| formula | symmetry | method | remark | result |
|---|---|---|---|---|
| ScFeB$_{4}$ | Pbam | DFT (r2SCAN) | - | calculated E$_{gap}$ 0.00 eV |
| Pt$_{2}$HfO$_{6}$ | P$\bar{3}$1m | DD-r2SCANH with spin-orbit coupling | - | E$_{g}$^dir − E$_{g}$ (DD-r2SCANH) 0.00 eV |
| U$_{3}$HfSb$_{5}$ | P6$_{3}$/mcm | DFT (r2SCAN) | - | mass per unit volume 10.51 g/cm^3; energy above the lowest-energy combination of other phases -66 meV/atom; E$_{coh}$ per atom 4.65 eV per atom; density of states at the Fermi level 0.60 per eV per atom |
| Na$_{9}$Sm$_{6}$NbO$_{16}$ | P2 | hybrid DFT (HSE06) | 4f levels left out | calculated E$_{gap}$ 4.63 eV |